{"formula": "orthorhombic MoSe8TiW2", "sg": "Pmm2", "case": "+0.75% shear strain between [010] and [100]", "xc": "HSEsol+SOC", "calculated Eg [eV]": 0.00}
{"formula": "tetragonal Pd2PtTa", "sg": "P4/mmm", "xc": "DFT-HSE06", "calculated Eg [eV]": 0.00}